vdW-DF-C09 predicts that NbTi$_3$N$_4$ in Pm-3m has a K$_0$ of 308 GPa.
SevenNet-l3i5 (machine-learned potential) gives Mo$_3$Fe$_5$ in Im-3m a K$_0$ of 234 GPa.
PET-OMAD-S (machine-learned potential) predicts that Zr$_3$Hf$_2$C$_5$ in R-3m has a K$_0$ of 227 GPa.
GGA-PBE gives fcc gold a K$_0$ of 141 GPa. In the lab, Au (Fm-3m) shows a bulk modulus of 171 GPa (fcc, 298 K, from elastic constants).
PET-OMat-S+D3(BJ) (machine-learned potential) gives In4Ga4S3Se5 in P3m1 a K$_0$ of 30 GPa.
EAM (force field) predicts that NiCo$_2$Fe$_2$ in I4mm has a K$_0$ of 151 GPa.
MACE-MPA-0 (machine-learned potential) gives TiSnSi2O8 in Immm a K$_0$ of 226 GPa.
SevenNet-l3i5 (machine-learned potential) predicts that Mo2Ru3Co in Cm has a K$_0$ of 276 GPa.